Formula, Symmetry, Method, E_form [eV per atom]
LaCo2Ga5, Immm, PBEsol, -0.49
MgAg2Te2, P-3m1, HSE06, -0.48